Calculated properties

Ta-Au-Al compound TaAuAl (space group I4mm, no. 107)
functional: WC
E$_{form}$: -0.26 eV/atom

CaIr$_2$O$_6$ (calcium iridium oxide) (space group P-31m, no. 162)
functional: HSE
near-Fermi-level density of states (DOS, window half-width ≈ 0.2 eV): 0.301 states/eV per atom
spin polarization near the Fermi level: -100 %
largest local magnetic moment (spin contribution): 0.929 μB

LaScAl2 (space group Fm-3m)
functional: TPSS
computed band-gap energy: 0.00 eV

Sr$_2$Cr$_3$As$_2$O$_2$ (space group I-4m2, no. 119), under biaxial strain of -3% in the (001) plane, other dimensions fixed
functional: PBEsol+DMFT
computed band-gap energy: 0.00 eV

Ru-Pt compound Ru$_2$Pt (space group I4/mmm, no. 139)
functional: HSE
near-Fermi-level density of states (DOS, window half-width ≈ 0.2 eV): 0.647 states/eV per atom
mean Fermi velocity ⟨v$_F$⟩: 7.012 10⁵ m/s

Mg$_3$Cu$_3$Ge (magnesium copper germanide) (space group R-3m, no. 166)
functional: r²SCAN
E$_{form}$: 0.04 eV/atom

Ag$_2$Hg$_2$Sc$_2$TeS$_5$ (space group P1, no. 1)
functional: BEEF-vdW
conduction-band effective mass: 0.32 m_e

KLiSnS$_2$ (potassium lithium tin sulfide) (space group C2/m, no. 12), at p = 2 GPa
functional: HSE
remark: without LO-TO splitting
highest phonon wavenumber at q = 0 (without LO–TO splitting): 481 cm⁻¹